Simulation summary

We ran PET-MAD-S 1.6 (machine-learned potential) on TaNbN2 [P-6m2] (P-6m2 order with 50% unlike pairs) and found that its total energy with respect to the P-3m1 configuration with 25% unlike-atom pairs is -4.359 meV/atom.